Calculated properties

## Co3NiSi4 [R3, no. 146]
r²SCAN results
remark: doubtful: it includes the strain energy of another functional's geometry
ΔE_f: -0.49 eV/atom

## ordered Mg0.375Cd0.25Zn0.375S [Cmm2, no. 35]
GGA-PBEsol results
ΔE_f: -0.98 eV/atom

## EuSn3 [P4/mmm, no. 123]
r²SCAN results
ΔE_f: -0.48 eV/atom
experimental value: EuSn3 (AuCu3 type, Pm-3m): formation enthalpy = -50.48 kcal/mol

## KScZr2O6 [P4/mmm]
LDA results
remark: doubtful: it includes the strain energy of another functional's geometry
ΔE_f: -3.20 eV/atom

## fluorite TiO2 [Fm-3m]
GGA-PBE results
remark: doubtful: it includes the strain energy of another functional's geometry
ΔE_f: -2.72 eV/atom
experimental value: TiO2 (rutile, P42/mnm): formation enthalpy = -944.75 kJ/mol (298 K)

## InSbPAs [Pmm2, no. 25]
PBEsol+D3(BJ) results
remark: doubtful: it includes the strain energy of another functional's geometry
ΔE_f: -0.01 eV/atom

## CdInAlO4 [Imma, no. 74]
GGA-PBE results
ΔE_f: -1.89 eV/atom

## ordered CdS0.5Se0.375Te0.125 [P3m1, no. 156]
r²SCAN results
ΔE_f: -0.73 eV/atom